First-principles data

Sr$_{2}$Rh (Fm$\bar{3}$m), at the r2SCAN equilibrium geometry by DFT (PBEsol) (remark: the lattice has imaginary phonons at 295 K in one or more functionals) → ballistic conductance per area (across the (001) plane) 0.409 ×10¹⁵ S/m², ballistic conductance per area (across the (110) plane) 0.448 ×10¹⁵ S/m², ballistic conductance per area (across the (111) plane) 0.469 ×10¹⁵ S/m²
Si dangling bond (backed by two O and one Ge) near the interface of SiO2 on Ge(001), 1.1 Å into the amorphous SiO2 from interface 2, total charge +1, reaction: Si-H + H on an anion → bare Si + H2 by HISS (remark: one path at one site in one model; the bonds that change differ from those named; the reactants have a lower arrangement; the same calculation in HSE06 missed its lab check) → energy of the initial state relative to the neutral dangling bond alone, H2 in the gas and a hole at the valence edge of Ge -0.90 eV
O-deficient, La-doped monoclinic Hf$_{0.5}$Zr$_{0.5}$O$_{2}$ (P21/c), 6.25% of cation sites holding La and 1.56% of O sites empty for charge neutrality, coherent with the (111) plane of the polar phase at +3% biaxial strain, in its own most stable orientation, one SQS supercell (Hf$_{15}$Zr$_{15}$La$_{2}$O$_{63}$) by r²SCAN+rVV10 → effective coordination number of La 6.1, mean bond length of La 2.376 Å, effective coordination number of Hf 6.6, mean bond length of Hf 2.130 Å, effective coordination number of Zr 6.6, mean bond length of Zr 2.143 Å
Nb$_{2}$Te$_{3}$ (C2/m), r2SCAN-optimized geometry with lattice parameters b < c < a by r²SCAN + spin-orbit coupling + Boltzmann transport with a constant relaxation time (remark: the same calculation in r2SCAN missed its lab check on Hall coefficients for a constant mean free path; without dispersion, so weakly bound layers or chains may lie too far apart; the mean Hall coefficient's sign depends on the scattering that is assumed; so anisotropic that a polycrystal's value can lie far from the mean) → ordinary weak-field Hall coefficient at 295 K (negative if electron-like) (averaged over directions) -20.4 ×10⁻¹⁰ m³/C
a-InGaZnO (In:Ga:Zn = 4:1:1), Ga atom (bonded to 4 O at 1.82 to 1.93 Å), no defects, quench #3 by DFT (r2SCAN) (remark: such values missed their lab check; a learned potential made the glass) → quadrupole coupling C_Q of ⁷¹Ga 20.6 MHz, field-gradient asymmetry η 0.21
the reaction HBr* → Br* + H* on Si-terminated C54-TiSi2(111) precovered with 18.4 Si per nm², 1.36 nm² cell by harmonic transition-state theory on rev-vdW-DF2 (remark: this method missed its lab check on clean surfaces' barriers; the surface itself rearranges; the layer rearranges into a lower form than its reference; the layer is metastable; a lower path, on which other bonds change too, may exist) → log10 of the reaction probability per collision from the gas (300 °C) 0.0
the gas-phase dissociation 1-C4H8 → C2H5 + C2H3, parent molecule: 1-butene by ωB97M-V//ωB97X-D3(BJ) (remark: not checked against measurements) → bond dissociation energy at 0 K 4.24 eV
electron-impact fragmentation of BCl(NH$_{3}$) gas into the cation B(NH$_{3}$)⁺ and the atomic anion Cl⁻ by CCSD(T)//ωB97X-D3(BJ) (remark: not checked against measurements) → thermochemical threshold energy at 0 K 7.15 eV
a-InGaZnO (In:Ga:Zn = 1:3:6), O atom (bonded to 1 In, 1 Ga and 1 Zn; 3.00 Å from the defect) at interstitial H (charge -1; as a hydroxyl; nearest metals Ga at 2.4 Å, Zn at 2.6 Å, In at 2.7 Å, In at 2.7 Å and Zn at 3.0 Å) by DFT (r2SCAN) (remark: not checked against measurements; a learned potential made the glass; metals trap two of the electrons, and in HSE06 such forms are almost never as stable as charge +1; without the cell's charged background, about 0.2 eV higher per unit of positive charge; with the core hole its sign may differ) → initial-state O 1s binding-energy shift (relative to its element's mean in the defect-free film) -0.54 eV, initial-state O 1s binding-energy shift (relative to the same atom without the defect) 0.13 eV
N on O's site in amorphous In-Ga-Zn oxide (In:Ga:Zn = 2:1:1), at an O site originally bonded to Ga at 1.87 Å, In at 2.10 Å, In at 2.25 Å by DFT (r2SCAN) (remark: a learned potential made the glass; not checked against measurements, and a related check on crystals missed; one site in one model) → reaction energy of filling the O vacancy (negative if favourable) (from ½N2, charge 0 when empty and -1 when filled, Fermi level at the conduction band minimum) 0.36 eV, reaction energy of filling the O vacancy (negative if favourable) (from ½N2, charge +2 when empty and -1 when filled, Fermi level at the conduction band minimum) 0.95 eV
third transition state in the aqueous cleavage of the Si-O bond of Si(OSiH3)F2-OSiH3 (a cluster model of SiO2) by water (helped by H2SO4), 3 further explicit waters, etchant at 1 mol/L, its parts already together, associative path; at this point: Si-O breaks by ωB97M-V/SMD//B3LYP-D4 → Si-O Wiberg bond order (bond to the leaving group) 0.20, intrinsic atomic orbital charge on the central Si 2.01 e, intrinsic atomic orbital charge on the leaving O -0.86 e
amorphous InGaZnO4 of low density (5.53 g/cm³), Ga atom (bonded to 6 O at 1.85 to 2.31 Å), defect-free, quenched sample 7 by HSE06 on r²SCAN geometries (remark: such values missed their lab check; a learned potential made the glass; the sign means little, as η is near 1) → quadrupole coupling C_Q of ⁷¹Ga 30.9 MHz
adlayer of dmap on Ni/Si-terminated NiSi(111), 1.54 nm² cell, dmap: 1-dimethylamino-2-propoxide by rev-vdW-DF2 → work function (2.6 per nm²) 3.01 eV, mean Bader charge per adsorbate (2.6 per nm²) -0.79 e, work function (3.9 per nm²) 2.98 eV, mean Bader charge per adsorbate (3.9 per nm²) -0.84 e
gas-phase dissociative electron attachment e⁻ + TaCpCl4 → TaCl4⁻ + Cp by ωB97M-V//ωB97X-D3(BJ) (remark: not checked against measurements; a ground state's spin is unsure) → thermochemical threshold energy at 0 K 0.95 eV
gas-phase dissociative electron attachment e⁻ + InMe(OAc) → InMe + OAc⁻ by PBE0-D3(BJ)//ωB97X-D3(BJ) (remark: not checked against measurements) → thermochemical threshold energy at 0 K -0.24 eV
CH* -> C* + H* on Si-terminated NiSi$_{2}$(111) by harmonic transition-state theory on RPBE//rev-vdW-DF2 → log10 of the forward rate constant in s⁻¹ (200 °C) -3.6, log10 of the forward rate constant in s⁻¹ (300 °C) -0.6, log10 of the forward rate constant in s⁻¹ (400 °C) 1.5, log10 of the backward rate constant in s⁻¹ (300 °C, per site at unit coverages) 6.9
H$_{2}$O/GaN(10$\bar{1}$0), clean surface, coverage 1.01 per nm², reacted: split into OH (on Ga) and H (on N), 1 O-H bond opened by HSE06-D3//r²SCAN+rVV10 (remark: not checked against measurements) → reactive adsorption energy from the gas (negative if exothermic) -2.46 eV
atomic O adsorbed on N-terminated ε-TaN(10-11) by r²SCAN+rVV10//rev-vdW-DF2 (remark: the same calculation in rev-vdW-DF2 missed its lab check) → formation energy (against H2O(g) and H2(g)) -2.42 eV
bare W(110), reaction [CHO2]* + MoCl5 → Cl* + [CHO2]MoCl4* at a full inhibitor layer of HCOOH (bound by HCOOH → CHO2* + ½ H2; 7.4 per nm²), 1.48 nm² cell, gas at 10 Pa by transition-state theory on r²SCAN+rVV10 (remark: not checked against measurements; with estimated vibrations) → Arrhenius activation energy of the reaction from the adsorbed state (400 °C) 1.59 eV, log10 of the prefactor of the reaction from the adsorbed state in s⁻¹ (400 °C) 13.2, log10 of the rate constant of the reaction from the adsorbed state in s⁻¹ (400 °C) 1.3, log10 of the reverse rate constant in s⁻¹ (400 °C) 4.7, log10 of the forward rate per site in s⁻¹, ignoring the reverse reaction (400 °C) 1.1
reaction Al(CH3CH(CH2)CH3)(EtCp)* → Al(CH3CH(CH2)CH3)* + (EtCp)* on Al/Ir-terminated IrAl(110) by RPBE//rev-vdW-DF2 → activation barrier from the adsorbed reactant 0.12 eV
In-Ga-O in the amorphous phase (In:Ga at. ratio 2:1), In atom (neighbours O at 2.09, 2.10, 2.16 and 2.16 Å; H at 1.91 Å; nearest metal In at 3.19 Å; 1.91 Å from the defect) at interstitial H (charge -1; as H on metal; nearest metals In at 1.9 Å, In at 1.9 Å, Ga at 2.5 Å, Ga at 2.6 Å and In at 3.2 Å) by HSE06 on r²SCAN geometries (remark: such values missed their lab check, which had only other elements; a learned potential made the glass; usually not the lowest form at this charge; includes a lasting rearrangement of the glass) → quadrupole coupling C_Q of ¹¹⁵In 278 MHz, field-gradient asymmetry η 0.55
NbI⁻ formation by electron attachment to gas-phase NbI$_{2}$ with loss of a neutral iodine atom by CCSD(T)//ωB97X-D3(BJ) (remark: not checked against measurements; a ground state's spin is unsure) → thermochemical threshold energy at 0 K 2.29 eV
SiO$_{2}$(101) (α-cristobalite, 4.9 single silanols/nm²), band of the O-H stretch of hydrogen-bonded OH bonded to Si (the lower in wavenumber of 2 such; one mode per cell) at the reacting site after the step O-H* + SiMe2(NMe2)2 → O-SiMe2(NMe2)* + HNMe2, 1.6 nm² surface cell by rev-vdW-DF2 (remark: not checked against measurements; the product may have lower forms) → infrared intensity (per cell, field normal to the surface) 1300 km/mol
zinc-blende SiGe (F-43m), interstitial H, an ordered alloy, charge -1, atom: Ge with 4 Si at 2.42 to 2.63 Å, 4.2 Å from the defect by r²SCAN ΔSCF (remark: such values missed their lab check; one k-point can split like atoms by about 0.3 eV) → core-level Ge 2p binding-energy shift (relative to the perfect crystal) -0.75 eV, initial-state part of the Ge 2p shift (relative to the perfect crystal) -0.69 eV, final-state (screening) part of the Ge 2p shift (relative to the perfect crystal) -0.06 eV
gas-phase dissociative electron attachment e⁻ + IrCp(CO)2 → Ir(CO)2⁻ + Cp by PBE0-D3(BJ)//ωB97X-D3(BJ) (remark: not checked against measurements) → thermochemical threshold energy at 0 K 2.09 eV
TiN(111)/o-Hf$_{0.5}$Zr$_{0.5}$O$_{2}$/TiN(111) capacitor with 5.6 excess O atoms/nm², Ti atom (bonded to 1 H at 1.74 Å and 5 N at 2.14 to 2.20 Å; bonded to the added H; 2.3 Å into the electrode from the electrode's outer plane that the polarization points towards) at interstitial H (2.6 Å into the electrode from the electrode's outer plane that the polarization points towards) in a stack by PBEsol ΔSCF on r²SCAN geometries (remark: atoms' shifts narrowly missed their lab check; one small model of the interface; the oxide has a head-to-head domain wall) → core-level Ti 2p3/2 binding energy (from the Fermi level, calibrated to one measured line) 455.48 eV, core-level Ti 2p binding-energy shift (relative to the mean line inside the electrode without the defect) -0.11 eV, initial-state part of the Ti 2p shift (relative to the mean line inside the electrode without the defect) -0.10 eV, final-state (screening) part of the Ti 2p shift (relative to the mean line inside the electrode without the defect) -0.01 eV
reaction Mo(CH2CHCHCH2)3(g) + 3 chd(g) → Mo(s) + 3 cyclo[CH2CH2CH2CH2CHCH](g) + 3 CH2CHCCH(g), chd: 1,3-cyclohexadiene by ωB97M-V with measured sublimation enthalpies (remark: this method missed its lab check) → reaction enthalpy at 298 K 1.35 eV
clean Au(111) single-crystal surface, ordered monolayer of the phosphonic acid C10H6F17O3P (R-PO(OH)2 → RPO3H* + ½ H2, R = 1H,1H,2H,2H-perfluorodecyl) by BEEF-vdW on rev-vdW-DF2 geometries (remark: not checked against measurements; without the herringbone reconstruction; a small difference, which magnifies errors) → reaction energy per added molecule (on going from 2.29 to 2.75 per nm², negative if favourable) -1.2 eV, reaction energy per added molecule (on going from 2.75 to 3.43 per nm², negative if favourable) -0.7 eV
uncovered (111) face of copper, Si atom (in Br3Si; bonded to 3 Br, and to 3 Cu of the surface) of reacted SiBr4 (split into Br3Si (on Cu) and Br (on Cu)), adsorbate coverage of 1.14 per nm² by RPBE ΔSCF on r²SCAN+rVV10 geometries (remark: not checked against measurements; other products may be lower) → core-level Si 2p3/2 binding-energy shift (relative to Si bonded to 4 Br in gaseous SiBr4, after adding the adsorbate-free surface's work function) -3.45 eV
transition state of the gas-phase protolysis MoH2Cp2 + HCl → MoHCp2Cl + H2, S = 0 pathway by ωB97X-D3(BJ) → H-H distance (forming bond) 0.79 Å, H-H Mayer bond order (forming bond) 0.77
gas-phase reaction Ir(EtCp)(CO)2 + H2 → IrH(CO)2 + EtCpH by transition-state theory on ωB97M(2)//PBE0-D3(BJ) (remark: not checked against measurements; the saddle lies below the separated products; oxidative addition wasn't searched) → log10 of the rate per molecule in s⁻¹ under 100 Pa of the co-reactant (200 °C) -15.9, log10 of the rate per molecule in s⁻¹ under 100 Pa of the co-reactant (300 °C) -11.6, log10 of the rate per molecule in s⁻¹ under 100 Pa of the co-reactant (400 °C) -9.3
HfAl (Cmcm), off-center C_Al by PBEsol + defect scattering theory (remark: not checked against measurements) → residual resistivity in the dilute limit (averaged over directions) 46.2 μΩ cm per at.%